the dissociation of [TeO(C2H3O2)(OH)4]⁻ into [TeO2(C2H3O2)(OH)3]²⁻ and H⁺ in water (ligand, in any protonation state: acetate) was studied in LC-ωPBE-D3(BJ)/SMD//B3LYP-D4 with no outer waters and a literature proton hydration energy (remark: the same calculation in ωB97M-V/SMD missed its lab check; the method's mean absolute error on like measurements is 4.1 log units), where its −log K_a at 25 °C equals 15.6.
GaSb:C (F-43m, [C] = 1.1×10²¹ cm⁻³, 6.25% of the Sb sublattice) (periodic array of neutral dopants, at the undoped r2SCAN+rVV10 lattice, no spin-orbit coupling) was studied in DFT (r2SCAN) (remark: the same calculation in HSE06 missed its lab check), where its BM shift (undoped host, RBA, same hole density p) equals 0.711 eV, its optical effective mass of the undoped host at the same hole concentration in the rigid-band approximation equals 0.348 mₑ and its unscreened plasma energy of the undoped host in the rigid-band approximation at the same hole concentration equals 2.09 eV.
Within HSE06 on r2SCAN geometries, an O atom (bonded to 2 Ga and 1 Zn; 3.07 Å from the defect) at an O vacancy (charge 0; the missing O was bonded to 2 Ga and 1 Zn; nearest metals Ga at 1.6 Å, Ga at 1.7 Å, Zn at 2.6 Å, Ga at 3.0 Å and Ga at 3.3 Å) in gallium zinc oxide (amorphous, 5 Ga per 1 Zn) (remark: such values missed their lab check; a learned potential made the glass) is found to have a ¹⁷O quadrupole coupling C_Q (eQV_zz/h) of 6.55 MHz.
Within r2SCAN on HSE06 geometries, the Zr–Sc complex (ZrAl–ScAl) in AlN (charge 0, spin 1/2, about C1 symmetry, nucleus: Al with 4 N at 1.84 to 1.91 Å, 5.35 Å from the atom with the most spin) is found to have a ²⁷Al C_Q of 2.99 MHz and a Voronoi atomic spin population ρ of 0.005 electrons.
CH2CH on Si-terminated HfSi(210) (b < c < a setting) was studied in optB88-vdW//rev-vdW-DF2 (remark: the same calculation in rev-vdW-DF2 missed its lab check), where its reaction energy of formation from gaseous CH4 and gaseous H2 equals 1.62 eV.
A gain peak (mostly the antisymmetric C-H stretch of CH3 bonded to Pt) in the infrared difference spectrum (after less before, reacting groups only, field normal to the surface, 20 cm-1 line width) of the step Pt(MeCp)Me3 → C9H15Pt* + H* (Pt(MeCp)Me3 dissociates at a C-H bond of the ring's methyl) on clean Ru(0001) (1.0 nm² cell) was studied in r2SCAN+rVV10 (remark: such values missed their lab check in r2SCAN+rVV10; the product may have lower forms), where its ν̃_harm equals 3122 cm⁻¹.
Within HSE06 on r2SCAN geometries, an O atom (bonded to 4 In; 3.43 Å from the defect) at an O vacancy with one H 3.8 Å away (charge -1; as H on metal; the missing O was bonded to 3 In; the metals nearest to the vacant site are In at 1.8 Å, In at 1.9 Å, In at 2.2 Å, In at 3.5 Å and In at 3.5 Å) in amorphous In2O3 (remark: such values missed their lab check; a learned potential made the glass; it may ionize in a larger cell; metals trap two of the electrons, and in HSE06 such forms are almost never as stable as charge +1) is found to have a ¹⁷O quadrupole coupling C_Q (eQV_zz/h) of 2.07 MHz.
Within LAK ΔSCF on r2SCAN geometries, an In atom (with a share of the trapped electrons; neighbours O at 2.13, 2.20, 2.24, 2.39 and 2.42 Å; nearest metal Zn at 2.60 Å; 3.0 Å from the defect) at interstitial H (charge -1; as a hydroxyl; nearest metals Zn at 2.5 Å, Zn at 2.5 Å, Zn at 2.6 Å, Zn at 2.7 Å and In at 2.9 Å) in indium zinc oxide (amorphous, 1 In per 5 Zn) (remark: not checked against measurements; a learned potential made the glass; it may ionize in a larger cell; metals trap two of the electrons, and in HSE06 such forms are almost never as stable as charge +1; includes a lasting rearrangement of the glass; without the cell's charged background, about 0.2 eV higher per unit of positive charge) is found to have a ΔBE(In 3d) relative to the In mean in the defect-free film of -0.61 eV.
Bi_6 on hydroxylated m-HfO2(-111) (2.3 terminal and 2.3 bridging OH groups per nm²) (lowest heaped or upright form) was studied in r2SCAN+rVV10, where its shortest Bi-Bi bond length in the cluster equals 3.00 Å, its d_min to surface O equals 2.97 Å, its net atomic charge summed over the cluster, Bader method equals 0.18 e, its m_s of the cluster (Hirshfeld, net) equals 0.0 μB and its binding energy of the cluster to the surface, relative to the free cluster in the same frozen geometry (positive if bound) equals 1.32 eV.
an interstitial N2 molecule in amorphous In-Ga-Zn oxide (In:Ga:Zn = 3:1:2) (at a site beside a void where it rests at charge 0 as an N2 molecule, with N bonded to no metal, and N bonded to no metal, Fermi level at the conduction band minimum, against N2 gas) was studied in DD-PBE0 (remark: a learned potential made the glass; not checked against measurements; without dispersion; one site in one model), where its defect formation energy E^f[X^q] for q = 0 equals 0.14 eV.
an α-In2Se3-type Al2Se2Te monolayer ordered Se-Al-Te-Al-Se upward (uniform polarization reversal at fixed lattice) was studied in DFT (PBEsol) (remark: not checked against measurements; the gap closes away from the polar form, so it's sensitive to the k-mesh), where its ΔE_sw equals 28.71 meV per 5-atom cell.
Within transition-state theory on r2SCAN+rVV10, the reaction Ti-O + CH3OH → Ti-OCH3 + H-O of one molecule with one Ti-O bond in amorphous TiO2 (at one 1.95 Å bond picked as typical, with the attacked Ti bonded to 6 O, and the leaving O to 3 Ti at angles of 107° and 135° to the bond) (remark: not checked against measurements; a learned potential made the glass; other bonds change too; may be several orders of magnitude too high; the search is unsure in glasses with a metal; rough, as the saddle's unstable mode wasn't resolved; the attacked bond doesn't fully break; a higher saddle may lie on the way; no tunnelling or back reaction) is found to have a log10 per-bond rate (s⁻¹, equilibrated with 1 bar of gas, 25 °C) of -62.2.
O-site F in amorphous Ga-Zn mixed oxide ([Ga]:[Zn] = 2:1) (mean over sites) was studied in HSE06 (relaxed in HSE06) + transition-state theory with r2SCAN prefactors (remark: a learned potential made the glass; not checked against measurements; a lower hop is often missed; one hop doesn't show how mobile it is), where its log10(rate/s⁻¹) of the lowest-barrier F hop to a new site, q = +1, T = 100 °C equals -8.1, its log10(rate/s⁻¹) of the lowest-barrier F hop to a new site, q = +1, T = 250 °C equals -2.1 and its log10(rate/s⁻¹) of the lowest-barrier F hop to a new site, q = +1, T = 400 °C equals 1.3.
rs-Al0.67Sc0.33N with 4.17 cation% Ca and 4.17 cation% Hf (stress-free, one quasi-random Al28Sc16Hf2Ca2N48 cell) was studied in r2SCAN+rVV10, where its average volume per cation equals 19.52 Å^3.
Within hybrid DFT (HSE06), a Hg atom occupying a Zr lattice site (HgZr) in monoclinic ZrO2 (P21/c) (charge -1, spin 1/2, about C1 symmetry, nucleus: O with 3 Zr at 2.15 to 2.25 Å and 1 Hg at 2.22 Å, 4.37 Å from the atom with the most spin) (remark: this charge is never the stable one) is found to have a net p-electron spin within the atom's projector augmented-wave sphere of 0.076 electrons.
Within optB88-vdW//rev-vdW-DF2, N2H4 adsorbed on Mo(110) precovered with 2.7 N(CH3)2 per nm² (1.12 nm² cell) (remark: the same calculation in rev-vdW-DF2 missed its lab check on clean surfaces) is found to have an energy of adsorption (negative = exothermic) of -1.35 eV and an E_ads − E_ads(clean surface), positive if weaker of 0.36 eV.